At the r²SCAN+D4 level, the (10-1) surface of AsTeS2 (P1) shows a surface energy σ of 0.3 J/m2.
According to r²SCAN, the (210) surface of cubic perovskite SrFeO3 (Pm-3m) has a surface energy σ of 1.2 J/m2.
At the r²SCAN level, the (100) surface of lacunar spinel GaTa₄Se₈ shows a surface energy σ of 0.3 J/m2.
According to r²SCAN+rVV10, the (100) surface of Ca3Ti2O7 (Cmc21) has a surface energy σ of 1.1 J/m2.